DFT results

Crystal; Space group; Case; Theory; Remark; Result
SiH4* → SiH3* + H* on Mo(110) already carrying 2.9 × 10¹⁴ (CH3)3CN/cm²; -; 1.75 nm² cell; rev-vdW-DF2; "not checked against measurements; it may split as it lands; an adsorbed state may be short-lived"; ΔE_rxn (species adsorbed separately) -0.41 eV
aqueous cleavage of the Ge-H bond of GeH(GeH3)2-H (a cluster model of germanium) by HF with H3O⁺; -; 3 further explicit waters, etchant at 1 mol/L, its parts already together, direct path with no adduct; r²SCAN-D4/SMD//B3LYP-D4; this method missed its lab check; "relative Gibbs energy of the pre-reactive complex (25 °C, separated reactants as zero) 29.4 kJ/mol; Gibbs free energy of activation for Ge–F bond formation, Ge–H bond cleavage and 3 H transfers at 25 °C relative to the separated reactants 121.1 kJ/mol; Gibbs free energy of the product complex relative to the separated reactants at 25 °C 12.2 kJ/mol"
Cl on O's site in amorphous In-Ga-Zn oxide (In:Ga:Zn = 1:2:1); -; at an O site originally bonded to Zn at 1.99 Å, In at 2.16 Å, Ga at 2.18 Å, In at 2.23 Å, Fermi level at the conduction band minimum, against ½Cl2 and ½O2; r²SCAN; "a learned potential made the glass; not checked against measurements; one site in one model; in a larger cell the conduction band may take its electrons; includes a lasting rearrangement of the glass"; E_form, charge state -1 2.41 eV
pristine tungsten (110) substrate; -; "surface W atom (bonded to 10 W; level with the surface's top heavy atom; one of 16 alike)"; r²SCAN+rVV10; -; "shortest W–W bond length 2.68 angstrom; largest bond length d(W–W) 3.16 angstrom"
amorphous TiO2 with 4.1 OH/nm², functionalized by O-H* + MoOF4 → O-MoOF3* + HF; -; reaction MoOF3* + H2 → MoHF3(OH)*, 1.46 nm² cell; optB88-vdW//r²SCAN+rVV10; "not checked against measurements; one patch of a glass that a learned potential made; the reference surface relaxed to a lower form"; "activation barrier relative to the adsorbed state 1.83 eV; energy of the transition state with respect to the separated reactants 1.70 eV; energy change of reaction from isolated reactants to adsorbed products 0.90 eV"
HgCd2; I4/mmm; r2SCAN structure; LAK; -; "a-axis ρ₀λ figure of merit in the constant-mean-free-path approximation 11.1 ×10⁻¹⁶ Ω m²; ρ₀λ product along c (constant mean free path approximation) 11.1 ×10⁻¹⁶ Ω m²; ρ×λ figure of merit (constant mean free path, from the isotropic average of the conductivity tensor) 11.1 ×10⁻¹⁶ Ω m²"
GaN (wurtzite), Sc content 8.33% of cation sites; -; stress-free, one quasi-random Ga44Sc4N48 cell, uniform polarization reversal through the layered hexagonal structure; r²SCAN+rVV10; not checked against measurements; "polarization switching barrier 410.6 meV per formula unit; energy difference between the reversed and initial states at fixed dopant positions 0.0 meV per formula unit"
a-InGaZnO4 at a low density of 5.24 g/cm³; -; "9 non-hydroxyl O atoms (those within 4 Å of the defect) at interstitial H (charge -1; as a hydroxyl; nearest metals Zn at 2.5 Å, Ga at 2.5 Å, In at 2.6 Å, In at 2.7 Å and Zn at 3.0 Å)"; r²SCAN; "not checked against measurements; a learned potential made the glass; metals trap two of the electrons, and in HSE06 such forms are almost never as stable as charge +1; includes a lasting rearrangement of the glass; without the cell's charged background, about 0.2 eV higher per unit of positive charge"; average defect-induced change in the initial-state O 1s binding energy of the same atoms -0.01 eV
the gas-phase reaction [Ta(OMe)5]2 → 2 Ta(OMe)5; -; -; ωB97M(2)//PBE0-D3(BJ); not checked against measurements; ΔH_diss at 298 K 168.6 kJ/mol
Si(111), with one F on each top Si atom; -; etch step (*Si)3SiF + H2O(g) → (*Si)3Si(OH) + HF(g) (H2O replacing F), 1.15 nm² cell; RPBE//r²SCAN+rVV10; r2SCAN+rVV10 missed its lab check on barriers; "E_a (from the adsorbed state) 0.93 eV; energy of the transition state with respect to the infinitely separated reactants 1.19 eV; ΔE‡_rev (adsorbed products → TS) 0.67 eV; overall E_a (max. rise from any state to a later one, incl. desorption) 1.19 eV"
amorphous In-Ga-Zn-O (In:Ga:Zn = 3:1:1); -; "O atom (bonded to 3 In; 3.45 Å from the defect) at an O vacancy (charge 0; the missing O was bonded to 4 In; nearest metals In at 1.9 Å, In at 2.0 Å, In at 2.6 Å, In at 2.6 Å and In at 3.6 Å)"; r²SCAN; "such values missed their lab check; a learned potential made the glass"; "C_Q (e²qQ/h) of ¹⁷O 4.60 MHz; quadrupolar asymmetry parameter η_Q 0.55"
α-Ga2O3; R-3c; W atom occupying a Ga lattice site (W(Ga)); G0W0@r²SCAN + r²SCAN relaxation energies; "spin-orbit coupling matters here, and is left out; less sure for a partly filled d or f shell; the host's gap may be too narrow; not converged with the cell's size; not checked against measurements"; (3+/2+) charge transition level above the VBM 3.02 eV
Ne–Hf pair (neutral atoms, isolated); -; lowest electronic state found; scalar-relativistic r²SCAN; -; "energy of the next electron configuration found above the lowest at 1.2 Å separation 0.73 eV; energy of the next electron configuration found above the lowest at 1.3 Å separation 0.74 eV; energy of the next electron configuration found above the lowest at 1.4 Å separation 0.69 eV; energy of the next electron configuration found above the lowest at 1.5 Å separation 0.39 eV; energy of the next electron configuration found above the lowest at 1.6 Å separation 0.13 eV; energy of the next electron configuration found above the lowest at 1.8 Å separation 0.06 eV"
gas-phase reaction YCp2Et → YCp2 + Et; -; -; PBE0-D3(BJ); -; "R(Y-C_LG) in the reactant, LG = leaving group 2.356 angstrom; total Wiberg-Mayer bond order to the dissociating ligand 0.70; relaxed force constant of the cleaved bond, before cleavage 144 N/m; QTAIM charge of the leaving ligand in the reactant -0.62 e; unrelaxed electronic dissociation energy 311 kJ/mol"
cubic rocksalt (B1) Al0.75Sc0.25N with 12.5% indium substitution on the cation sublattice; -; stress-free, one quasi-random Al30Sc12In6N48 cell; r²SCAN; the same calculation in r2SCAN+rVV10 missed its lab check; relative energy with respect to the wurtzite phase 279.5 meV per formula unit
slab model of the tetragonal ZrO2 (101) surface (P42/nmc, free-standing, 8 cation layers); -; indexed on a 3.6 × 3.6 × 5.2 Å cell, with 4 H2O taken up on each face per 45 Å² cell; r²SCAN+rVV10; "not checked against measurements; sensitive to the arrangement of H; the k-mesh can miss a band edge"; depth of the bulk conduction band minimum below the mean vacuum level of the two faces 1.29 eV